Simulation summary

Compound	Method	Remark	Lowest-direction migration energy relative to bulk [eV]	Migration barrier in the easiest direction minus the bulk's, plus the segregation energy [eV]
diffusion of the pair of substitutional W and a vacancy on Ta sites along the (11-21) twin boundary in WC-type TaN	RPBE	not checked against measurements; not relaxed in its magnetic state	-1.58	-2.57